Simulation summary

Compound, Space group, System, Method, Remark, Result
"MoO2/MoSi2(110) (tetragonal phase, Mo/Si-terminated)", -, -, detailed balance with unit sticking on optB88-vdW//rev-vdW-DF2, the same calculation in rev-vdW-DF2 missed its lab check on binding energies, log10(k_des/s⁻¹) at 200 °C -39.1; log10(k_des/s⁻¹) at 300 °C -29.1; log10(k_des/s⁻¹) at 400 °C -22.2
beta-Si3N4, P63/m, "Y on Si's site, charge -2, spin 1/2, about Cs symmetry, nucleus: Si with 4 N at 1.62 to 1.76 Å, 3.07 Å from the atom with the most spin, mean of 2 alike", DD-PBE0 on HSE06 geometries, this charge is never the stable one; the isotropic part lacks core polarization, ²⁹Si Fermi contact term -59.0 MHz; anisotropic ²⁹Si hyperfine constant b (A∥ = a + 2b) -2.58 MHz
a-Al2O3 on a-SiO2, -, "O atom (bonded to 1 H at 0.98 Å, 1 Si at 1.67 Å and 1 Al at 1.95 Å; bonded to the added H; 1.0 Å into the amorphous Al2O3 from the interface) at an O vacancy with added H (charge +3; 1.9 Å into the amorphous Al2O3 from the interface) in a stack", HSE06 ΔSCF, atoms' shifts narrowly missed their lab check; one small model of the interface; includes a wider rearrangement of the stack; atoms move off their sites; the passivant doesn't stay bonded at the defect, ΔEB(O 1s) relative to the same atom in the defect-free system 3.01 eV
am-InGaZnO4, -, "In atom (bonded to 6 O; 3.79 Å from the defect) at an O vacancy holding one H (charge +1; as H on metal; the missing O was bonded to 3 In and 1 Ga; nearest metals Ga at 1.9 Å, In at 2.2 Å, In at 2.4 Å, In at 2.6 Å and Ga at 3.6 Å)", r2SCAN, "not checked against measurements; a learned potential made the glass; without the cell's charged background, about 0.2 eV higher per unit of positive charge; with the core hole its sign may differ", initial-state In 1s core-level binding energy shift relative to the In average in the defect-free film -0.25 eV; change in the atom's initial-state In 1s binding energy on introducing the defect 0.05 eV
interface model of monoclinic HfO2(001) on a-SiO2, -, Hf atom (bonded to 5 O at 2.02 to 2.44 Å and 1 Hf at 3.73 Å; 2.1 Å from the defect's centre; 1.5 Å into the monoclinic HfO2 from the interface) at an O vacancy (charge -2; 1.8 Å into the monoclinic HfO2 from the interface) in a stack, PBEsol ΔSCF on HSE06 geometries, atoms' shifts narrowly missed their lab check; one small model of the interface; a final state kept from drawing electrons into an empty level; the frozen core made Hf's shifts 21% too large in test molecules, Hf 4f binding energy shift with respect to the average peak position within the monoclinic HfO2 without the defect -1.36 eV; initial-state component of the Hf 4f CLS vs. the mean line in the interior of pristine m-HfO2 -0.61 eV; Hf 4f final-state shift relative to the mean line of the defect-free monoclinic HfO2 interior -0.75 eV
Al interstitial in a-SiBCN with 8% H, -, "ensemble mean over amorphous models, lowest-energy site in each", DD-PBE0 on r2SCAN geometries, "not checked against measurements; the glass is a bond-switching model; the guest binds to a flaw of the glass in some cells; a charge between them is left out, as it didn't stay on the guest", (3+/+) charge transition level above the VBM 0.95 eV
the reaction PH2* → PH* + H* on Al/Co-terminated CoAl(110), -, -, harmonic transition-state theory on rev-vdW-DF2, this method missed its lab check on barriers, "200 °C forward rate constant, log10(k/s⁻¹) 11.3; 300 °C forward rate constant, log10(k/s⁻¹) 11.6; 400 °C forward rate constant, log10(k/s⁻¹) 11.9; 300 °C reverse rate constant per site at unit coverages, log10(k/s⁻¹) 7.8"
Ga-doped wurtzite Al0.67Sc0.33N with Ga on 16.7% of cation sites, -, "(0001) film, +3% epitaxial strain, one Al24Sc16Ga8N48 SQS supercell", PBEsol, not checked against measurements, longitudinal wave velocity along the c axis at constant electric displacement 7.64 km s⁻¹
free-standing α-PbO2-type (Pbcn) GeO2(001) slab with 3 cation layers, -, "bare slab, Miller indices for a 4.3 × 5.3 × 4.8 Å cell", r2SCAN+rVV10, the same calculation in HSE06 missed its lab check; it may have no barrier to the lower form; only metastable; the k-mesh can miss a band edge, IE from the bulk valence band edge (two-face mean) 7.93 eV
"amorphous mixed oxide of indium, gallium and zinc in the atomic proportions 4:1:1", -, "O atom (bonded to 3 In and 1 Zn; 3.17 Å from the defect) at an O vacancy holding two H (charge +2; as one H on metal and a hydroxyl; the missing O was bonded to 4 In; nearest metals In at 2.1 Å, In at 2.2 Å, In at 2.3 Å, In at 2.7 Å and In at 3.6 Å)", LAK on r2SCAN geometries, such values missed their lab check; a learned potential made the glass; includes a lasting rearrangement of the glass, ¹⁷O QCC (C_Q) 2.52 MHz
diamond cubic silicon, -, "H-S pair (H_i–S_Si), charge +1, atom: Si with 1 S at 2.33 Å and 3 Si at 2.34 to 2.37 Å, 2.3 Å from the defect", HSE06 ΔSCF on r2SCAN geometries, such values missed their lab check; one k-point can split like atoms by about 0.3 eV; the frozen core may make Si's shifts 10 to 20% too large, "EB(Si 2p) − EB(Si 2p, perfect crystal) 1.30 eV"
the gas-phase dissociative electron attachment e⁻ + CH3OO → O2 + CH3⁻, -, parent molecule: methylperoxyl radical, r2SCAN-D4//ωB97X-D3(BJ), not checked against measurements, thermochemical threshold at 0 K 1.19 eV